DFT results

CsRe(PO₄)₂ (P3̄, No. 147) | r²SCAN | net magnetization 0.0 μ_B/atom
cubic pyrochlore Cd₂Nb₂O₇ | r²SCAN | net magnetization 0.0 μ_B/atom
lead aluminum bromide (Pb₂AlBr₇) (P1, No. 1) | r2SCAN+rVV10 | net magnetization 0.0 μ_B/atom
praseodymium beryllium silicide (PrBeSi) (P6₃/mmc, No. 194) | PBE (remark: 4f moments left out) | net magnetization 0.0 μ_B/atom
Li₂SiAs₂ (Fdd2, No. 43) | r²SCAN | net magnetization 0.0 μ_B/atom
K₂Na₂Zn₂PbGe (Pmmn, No. 59) | r2SCAN+rVV10 | net magnetization 0.0 μ_B/atom
La-Mn-Ni compound LaMn₂Ni₃ (Pmma, No. 51) | r²SCAN | net magnetization 0.0 μ_B/atom
yttrium thorium hafnium nitride (YThHf₂N₅) (Cm, No. 8) | PBEsol | net magnetization 0.0 μ_B/atom
potassium scandium oxide (K₃Sc₅O₉) (P3̄m1, No. 164) | PBE | net magnetization 0.0 μ_B/atom
scandium titanium tantalum nitride (Sc₂TiTaN₅) (Cm, No. 8) | PBEsol | net magnetization 0.0 μ_B/atom
aluminum chromium oxide (Al₃CrO₆) (R3̄, No. 148) | r2SCAN+U | net magnetization 0.0 μ_B/atom
thorium osmium boride (ThOs₂B₃) (Cmmm, No. 65) | r²SCAN | net magnetization 0.0 μ_B/atom
silver vanadium chloride (AgVCl₃) (P6₃/mmc, No. 194) | r2SCAN+U+rVV10 | net magnetization 0.0 μ_B/atom
CaH(BH4) (Pmn21) | r²SCAN | net magnetization 0.0 μ_B/atom
Hf₂N₂Te (I4/mmm, No. 139) | r2SCAN+rVV10 | net magnetization 0.0 μ_B/atom
tungsten molybdenum oxide (WMo₃O₁₂) (Cm, No. 8) | r²SCAN | net magnetization 0.0 μ_B/atom
CoAl2CrO6 (R3) | r2SCAN+U | net magnetization 0.0 μ_B/atom
BiCdO₂I (P2₁/m, No. 11) | r2SCAN+rVV10 | net magnetization 0.0 μ_B/atom
Ba₅Cd₂Sb₄O₂ (C2/m, No. 12) | r²SCAN | net magnetization 0.0 μ_B/atom
platinum aluminum silicide (Pt₄AlSi) (P4/nmm, No. 129) | PBEsol | net magnetization 0.0 μ_B/atom
LaBO₃ (R3m, No. 160) | r²SCAN | net magnetization 0.0 μ_B/atom
LiOH·2H₂O (Ama2, No. 40) | r2SCAN+rVV10 | net magnetization 0.0 μ_B/atom
lanthanum palladium antimonide (LaPdSb) (P6₃mc, No. 186) | r2SCAN+rVV10 | net magnetization 0.0 μ_B/atom
K₂Ag₂GeSe₄ (P2/c, No. 13) | r2SCAN+rVV10 | net magnetization 0.0 μ_B/atom
Mn-Ir-Pd compound Mn₃IrPd₂ (P4/mmm, No. 123) | PBE | net magnetization 0.0 μ_B/atom
rruffite (Ca₂Cu(AsO₄)₂·2H₂O) | r²SCAN (remark: the magnetic order is undecided) | net magnetization 0.1 μ_B/atom
Ba2BiF (I4/mmm) | r²SCAN | net magnetization 0.0 μ_B/atom
Zr-Cu-Ga compound Zr₂CuGa₈ (P4/mmm, No. 123) | r²SCAN | net magnetization 0.0 μ_B/atom
rubidium manganese chromium sulfide (Rb₂Mn₂CrS₄) (Ima2, No. 46) | r²SCAN | net magnetization 0.0 μ_B/atom
erbium sulfide (ErS₂) (P2₁/c, No. 14) | PBEsol (remark: 4f moments left out) | net magnetization 0.0 μ_B/atom
Pt-Tl compound Pt₃Tl₂ (P6₃/mmc, No. 194) | r2SCAN+rVV10 | net magnetization 0.0 μ_B/atom
Tm₃O₃ICl₂ (C2/m, No. 12) | PBE (remark: 4f moments left out) | net magnetization 0.0 μ_B/atom